First-principles data

cubic Ba₃AlO (No. 221) by PBEsol+D3 -> N(E) within ~0.4 eV of EF 0.810 states/eV per atom
orthorhombic Sr₅Zn₆ (No. 65) by DFT (PBEsol) -> N(E) within ~0.4 eV of EF 0.842 states/eV per atom
trigonal Y₄CNS₂ (No. 164), neutral C on the S site, 32 atoms per supercell by OFR2 -> N(E) within ~0.4 eV of EF 0.194 states/eV per atom
tetragonal Pt₅SiBi (No. 123), neutral Bi on the Pt site (11-fold site), 28 atoms per supercell by r2SCAN+SOC -> N(E) within ~0.4 eV of EF 0.431 states/eV per atom